[HSE06] Al2Ga2AsSb3 (space group No. 6), sulfur at the arsenic position (S_As) (next to 1 Al and 3 Ga), 1 in 4: theoretical largest energy gap near the Fermi level = 0.598 eV, theoretical highest occupied to lowest unoccupied eigenvalue gap = 0.000 eV
[PBEsol+DMFT] Sn2NiF6, sheet: maximum long-time d-shell magnetic moment in the paramagnetic phase = 1.933 μB, largest unscreened (instantaneous) d-shell local moment = 1.950 μB
[r²SCAN] CuIrO4 (space group No. 109), (1 1 0) facet, 4.4 Å film: average DOS within approximately ±0.2 eV of the Fermi level = 0.937 states/eV per atom
[PBEsol] CoFe3Ta2 (space group No. 194): v_t (polycrystal) = 2.970 km s⁻¹, elastic Debye temperature θ_D = 427.1 K
[PBEsol] Cd3HgSn2Si2P8 (space group C2): theoretical E_g = 0.00 eV
[rev-vdW-DF2] Rh2AgZn3 (space group Cmmm), (010) surface, 6.3 Å film: work function Φ = 5.02 eV
[r²SCAN] Y3CTe (space group Cmcm), Ti substituting for Y (14-fold site), 1 in 18: average DOS within approximately ±0.4 eV of the Fermi level = 0.656 states/eV per atom
[PBEsol] NpCl3 (space group No. 176), (0001) facet, 10.5 Å film: surface energy γ = 0.36 J/m^2
[EAM (force field)] NiCo2Pt12 (space group No. 87): bulk modulus B_0 = 284 GPa
[PBEsol] Sc2RhPd (space group P4/mmm), Li substituting for Pd, 1 in 8: average DOS within approximately ±0.4 eV of the Fermi level = 0.617 states/eV per atom
[r2SCAN+rVV10] Mg2RhSi (space group P63/mmc), (11-20) surface, 10.4 Å film: work function Φ = 4.32 eV
[optB86b-vdW] SnSi2 (space group No. 6), neutral tin vacancy (V_Sn) (site 1 of 4), 24-atom cell, Sn-rich (remark: doubtful: it includes the strain energy of another functional's geometry): formation enthalpy = 1.68 eV